Calculated properties

compound; symmetry; case; method; remark; ¹⁷O Fermi contact term [MHz]; electron–nuclear dipolar coupling constant T for ¹⁷O (A∥ = A_iso + 2T) [MHz]
HfO2; Pca21; Al on Hf's site, charge +1, spin 1, about C1 symmetry, nucleus: O with 1 Al at 1.94 Å and 3 Hf at 2.14 to 2.39 Å, 2.68 Å from the atom with the most spin; r2SCAN on HSE06 geometries; "a lower, rearranged state exists; the electron may be partly the host's own; in a test radical the isotropic part was over 25% off the all-electron value"; -3.30; -4.34
alpha-quartz SiO2; P3221; Au on Si's site, charge +1, spin 1, about C1 symmetry, nucleus: O with 1 Si at 1.65 Å and 1 Au at 1.87 Å, 1.87 Å from the atom with the most spin, the lower in isotropic coupling's size of 2 such; r2SCAN on HSE06 geometries; in a test radical the isotropic part was over 25% off the all-electron value; -18.6; -24.5